Calculated properties

* ScCoGe in Pnma, #62: r2SCAN meta-GGA formation enthalpy -0.69 eV atom⁻¹
* Li3TlTiSe4 in Pnma, #62: r²SCAN+rVV10 volume per atom 25.7 A^3/atom